DFT results

1. elementary step WF4* + * → WF3* + F* on W(110): rev-vdW-DF2 stretched W-F bond length in the TS geometry (bond breaking) 2.48 Å, modulus of the imaginary harmonic frequency of the transition structure on a rigid slab 225 cm⁻¹, net Bader charge of the adsorbate at the transition state -1.33 e, ΔZPE‡ (forward) -0.02 eV